In4PNSb2 [R3m] by hybrid DFT (HSE06) → DOS within ~0.2 eV of E_F 0.100 states/eV per atom
ordered Ga0.25In0.75As [P2/m, monoclinic] by DFT (r2SCAN) → DOS within ~0.2 eV of E_F 0.361 states/eV per atom
Cr2InB2 [Cmmm, orthorhombic], uniaxial [010] strain of +4.5%, laterally clamped by AM05 → DOS within ~0.2 eV of E_F 0.743 states/eV per atom
Sc2Zr2Au [I4/mmm] by revTPSS → DOS within ~0.2 eV of E_F 1.234 states/eV per atom
TaTiSi [Cmcm] by AM05 → DOS within ~0.2 eV of E_F 0.823 states/eV per atom
TiMoPt2Al4 [Pmmm] by hybrid DFT (HSE06) → DOS within ~0.2 eV of E_F 0.437 states/eV per atom
Pt2HfGe2 [I4/mmm, tetragonal] by DFT (PBEsol) → DOS within ~0.2 eV of E_F 0.524 states/eV per atom
BaMgAl [I4/mmm, tetragonal], +2% [110] uniaxial strain by hybrid DFT (HSE06) → DOS within ~0.2 eV of E_F 0.579 states/eV per atom, E_strain 1.870 meV atom⁻¹, uniaxial stress (tension positive) 0.853 GPa
ZrTiNSe [P-6m2, hexagonal] by LAK → DOS within ~0.2 eV of E_F 0.424 states/eV per atom
rhombohedral vanadium sesquioxide, (10-10) biaxial strain, ε = -1% by PBEsol+SOC → DOS within ~0.2 eV of E_F 0.328 states/eV per atom, maximum spin magnetic moment on a single atom 1.004 Bohr magnetons, largest absolute orbital contribution to an atom's magnetic moment 0.011 Bohr magnetons; vs experiment: unstrained V2O3 (R-3c): ordered moment = 1.2 μB (for V)
PdNiGeSi [Pmn2_1, orthorhombic] by MS-PBEl (remark: doubtful) → DOS within ~0.2 eV of E_F 0.258 states/eV per atom
Ta2W3Mn [R-3m] by DFT (PBEsol) → DOS within ~0.2 eV of E_F 1.088 states/eV per atom, spin polarisation of the electronic states near the Fermi level 23.22 %, VRH shear modulus G 83.81 GPa, VRH Young's modulus 227.1 GPa, elastic modulus C11 412.9 GPa, elastic modulus C12 215.7 GPa
Al2GeO [I-42d, tetragonal] by DFT (PBEsol) → DOS within ~0.2 eV of E_F 0.087 states/eV per atom
Cs2WBr6 [Fm-3m] by DFT (PBEsol) (remark: doubtful: a missing or small moment may come from starting with too little spin, or none) → DOS within ~0.2 eV of E_F 1.209 states/eV per atom
TiPtAl [P63/mmc] by DFT (r2SCAN) (remark: doubtful: the average over energy may be far from the value at the Fermi level itself, and can even change the other way) → DOS within ~0.2 eV of E_F 0.647 states/eV per atom
Ti4TaRu3Al2 [P4mm] by DFT (r2SCAN) → DOS within ~0.2 eV of E_F 0.906 states/eV per atom
Sc2SeTe [R-3m] by WC → DOS within ~0.2 eV of E_F 0.585 states/eV per atom, average electron speed at the Fermi level 3.179 10⁵ m/s
BaMgCu [P4/nmm, tetragonal] by DFT (r2SCAN) → DOS within ~0.2 eV of E_F 0.750 states/eV per atom
Ti2NbGa [Fm-3m, cubic] by DFT (LDA) → DOS within ~0.2 eV of E_F 0.791 states/eV per atom, average electron speed at the Fermi level 3.852 10⁵ m/s
CuIr2 [P-3m1, trigonal] by LDA (VWN) → DOS within ~0.2 eV of E_F 0.744 states/eV per atom, average electron speed at the Fermi level 5.540 10⁵ m/s
Au2GeSSe2 [Imm2, orthorhombic] by DFT (PBEsol) → DOS within ~0.2 eV of E_F 0.417 states/eV per atom
Ta2WNb [F-43m, cubic], keeping the Ta2WMo lattice by HSEsol → DOS within ~0.2 eV of E_F 0.809 states/eV per atom, average electron speed at the Fermi level 7.802 10⁵ m/s
VCu3 [Pm-3m, cubic] by optB88-vdW → DOS within ~0.2 eV of E_F 0.617 states/eV per atom, average electron speed at the Fermi level 3.772 10⁵ m/s, spin polarisation of the electronic states near the Fermi level -9.49 %, maximum spin magnetic moment on a single atom 2.307 Bohr magnetons
silver fluoride [P6_3/mmc, hexagonal] by vdW-DF3-opt1 → DOS within ~0.2 eV of E_F 0.338 states/eV per atom, average electron speed at the Fermi level 1.344 10⁵ m/s
indium phosphide [P6_3/mmc, hexagonal], P = 2 GPa by optB88-vdW → DOS within ~0.2 eV of E_F 0.391 states/eV per atom, average electron speed at the Fermi level 6.256 10⁵ m/s
FrPtF6 [R-3m], +2% biaxial strain in the (0001) plane, other dimensions held by DFT (r2SCAN) → DOS within ~0.2 eV of E_F 1.742 states/eV per atom, E_strain 1.484 meV atom⁻¹, average in-plane stress (tensile positive) 0.465 GPa
CuAg [Fd-3m, cubic] by rSCAN (remark: doubtful) → DOS within ~0.2 eV of E_F 0.295 states/eV per atom
ordered V3Mo0.5W1.5 [Amm2, orthorhombic], keeping the Nb6MoW3 lattice by DFT (r2SCAN) → DOS within ~0.2 eV of E_F 1.324 states/eV per atom
MnCo7 [Fm-3m, cubic] by DFT (r2SCAN) → DOS within ~0.2 eV of E_F 0.629 states/eV per atom, spin polarisation of the electronic states near the Fermi level -57.93 %, maximum spin magnetic moment on a single atom 3.390 Bohr magnetons
Ca2AuMg [P4/mmm, tetragonal], keeping the Ca2AuAg lattice by WC → DOS within ~0.2 eV of E_F 0.780 states/eV per atom, average electron speed at the Fermi level 4.767 10⁵ m/s
ZrSnSe3Te [P3m1, trigonal] by LDA (VWN) → DOS within ~0.2 eV of E_F 0.233 states/eV per atom
cubic zirconium monoxide by MS0 → DOS within ~0.2 eV of E_F 0.457 states/eV per atom, average electron speed at the Fermi level 7.761 10⁵ m/s